Calculated properties

LDA predicts that triclinic MgZn2Cd2Te5 (space group P1) (remark: doubtful: it includes the strain energy of another functional's geometry) has a mixing enthalpy with respect to I-4 MgZn4Te5 and I-4 MgCd4Te5 of 1.526 meV per atom.